Crystal, Space group, Case, Method, Remark, Result, measured
gold monobromide, #138, -1.5% uniaxial strain parallel to [100], HSE06@PBE, -, computed bandgap energy 2.35 eV, -
CdSnO2, #74, -, SevenNet-0+D3(BJ) (machine-learned potential), -, heat of formation -1.16 eV/atom, -
LiPt2Sn, #194, "biaxially strained by +1.5% in the (0001) plane, cell otherwise fixed", DFT (LDA), doubtful, DOS near E_F (about ±0.2 eV) 0.398 states/eV per atom, -
MgCu2, I4/mmm, -, PBE+D3, doubtful: it includes the strain energy of another functional's geometry, heat of formation -0.04 eV/atom, "MgCu2 (C15, Fd-3m): formation enthalpy -35 kJ/mol"